First-principles data

| Compound | Space group | Case | Theory | Remark | Strain normal to the (0001) plane [%] |
|---|---|---|---|---|---|
| ordered CdSe0.5Te0.5 | R3m, rhombohedral | -2.4% biaxial strain in the (0001) plane | DFT-PBE | - | 1.935 |
| ordered GaTe0.5Se0.5 | P-3m1, trigonal | -2% biaxial strain in the (0001) plane | PBE+D3(BJ) | - | 1.107 |
| ordered Al0.5In1.5O3 | R3, rhombohedral | +0.8% biaxial strain in the (0001) plane | DFT-PBE | - | -0.675 |
| Y3Ni13B2 | P6/mmm | +1.5% biaxial strain in the (0001) plane | DFT-PBEsol | - | -1.035 |
| TiRuO3 | R3c | -1% biaxial strain in the (0001) plane | DFT-r2SCAN | - | 1.294 |
| HfZrNbN3 | P3m1, trigonal | +2.4% biaxial strain in the (0001) plane | DFT-r2SCAN | - | -2.144 |
| ZrSn4S8Se2 | P3m1, trigonal | +0.5% biaxial strain in the (0001) plane | PBE+D3(BJ) | - | -0.402 |
| CdMnO2 | R-3m, rhombohedral | +2.25% biaxial strain in the (0001) plane | DFT-PBE | not the ground state | -2.239 |